[r2SCAN+rVV10] a-Si₃N₄ with 4.3 NH₂/nm² and 4.3 NH/nm², reaction [C5H7O2]* + HfCpCl3 → Cl* + [C5H7O2]Hf(C5H5)Cl2 (HfCpCl3 = trichloro(cyclopentadienyl)hafnium) at a full inhibitor layer of acetylacetone (enol) (bound by Hacac + NH2* → C5H7O2* + NH3; 3.4 per nm²), less one molecule per cell,, 1.16 nm² surface unit cell (remark: one patch of a glass that a learned potential made; the slab has a lower form): reacting Hf-O distance at the transition state = 4.06 Å, reacting Cl-Si distance at the transition state = 2.73 Å, reacting Hf-Cl distance at the transition state = 3.26 Å, reacting O-Si distance at the transition state = 1.81 Å
[r2SCAN+rVV10] amorphous HfO2 with 6.7 OH per nm², reaction HfCl4 → HfCl3* + Cl* at a full inhibitor layer of 3-hexyne (bound by hexyne + H* → C6H11*; 2.5 per nm²), 1.19 nm² cell (remark: includes a rearrangement of the surface; one patch of a glass that a learned potential made): reacting Hf-O distance at the transition state = 2.90 Å, reacting Cl-Hf distance at the transition state (shorter of two) = 2.40 Å, reacting Cl-Hf distance at the transition state (longer of two) = 3.72 Å
[r2SCAN+rVV10] bare W(110), reaction HfCp(OMe)3 → Hf(C5H5)(OMe)2* + OMe* (HfCp(OMe)3 = (cyclopentadienyl)trimethoxohafnium) at a full inhibitor layer of bis(dimethylamino)dimethylsilane (bound by SiMe2(NMe2)2 → SiC4H12N* + C2H6N*; 1.3 per nm²), 1.48 nm² cell (remark: a spectator ligand has slipped on or left its metal; an unconfirmed saddle; the inhibitors move aside, over an unknown barrier): reacting Hf-O distance at the transition state = 3.07 Å, reacting Hf-W distance at the transition state = 3.06 Å, reacting O-W distance at the transition state = 2.10 Å
[r2SCAN+rVV10] OH-terminated amorphous SiO₂ (4.1 OH nm⁻²), reaction [CH3O3S]* + HfCl4 → Cl* + [CH3O3S]HfCl3 at a full inhibitor layer of methanesulfonic acid (bound by MeSO3H + OH* → CH3SO3* + H2O; 3.4 per nm²), 1.45 nm² surface unit cell (remark: one patch of a glass that a learned potential made; the slab has a lower form): reacting Hf-O distance at the transition state = 2.75 Å, reacting Cl-Si distance at the transition state = 2.24 Å, reacting Hf-Cl distance at the transition state = 2.67 Å, reacting O-Si distance at the transition state = 1.94 Å
[r2SCAN+rVV10] bare Pt(111), reaction [C6H15O3Si]* + Hf(NMe2)4 → NMe2* + [C6H15O3Si]Hf(NMe2)3* (Hf(NMe2)4 = tetrakis(dimethylamido)hafnium) at a full inhibitor layer of trimethoxy(propyl)silane (bound by Si(nPr)(OMe)3 → SiC6H15O3* + ½ H2; 1.8 per nm²), 1.67 nm² cell (remark: an unconfirmed saddle): reacting Hf-O distance at the transition state = 3.73 Å, reacting Hf-N distance at the transition state = 2.33 Å, reacting N-Pt distance at the transition state = 2.56 Å
[r2SCAN+rVV10] wurtzite CoO(0001) with 5.7 bridging OH per nm² (a model of cobalt's native oxide), reaction [C2H3O2]* + Hf(NMe2)4 → NMe2* + [C2H3O2]Hf(NMe2)3* (Hf(NMe2)4 = tetrakis(dimethylamido)hafnium) at a full inhibitor layer of acetic acid (bound by AcOH + OH* → C2H3O2* + H2O; 5.7 per nm²), 1.40 nm² cell (remark: an unconfirmed saddle): reacting Hf-O distance at the transition state = 2.10 Å, reacting N-Co distance at the transition state = 1.94 Å, reacting Hf-N distance at the transition state = 2.95 Å, reacting O-Co distance at the transition state = 4.20 Å
[r2SCAN+rVV10] bare TiN(100), reaction [C5H7O2]* + Hf(NMe2)4 → NMe2* + [C5H7O2]Hf(NMe2)3* (Hf(NMe2)4 = tetrakis(dimethylamido)hafnium) at a full inhibitor layer of acetylacetone (enol) (bound by Hacac → C5H7O2* + ½ H2; 3.4 per nm²), less one molecule per cell,, 1.78 nm² cell: reacting Hf-O distance at the transition state = 2.20 Å, reacting N-Ti distance at the transition state = 2.02 Å, reacting Hf-N distance at the transition state = 2.92 Å
[r2SCAN+rVV10] clean (111) facet of Cu, reaction [C2H5O]* + Hf(NEtMe)4 → NEtMe* + [C2H5O]Hf(NEtMe)3 (Hf(NEtMe)4 = tetrakis(ethylmethylamido)hafnium) at a full inhibitor layer of ethanol (bound by EtOH → C2H5O* + ½ H2; 4.7 per nm²), less one molecule per cell,, 1.48 nm² surface unit cell: reacting Hf-O distance at the transition state = 1.99 Å, reacting Hf-N distance at the transition state = 3.21 Å, reacting N-Cu distance at the transition state = 2.03 Å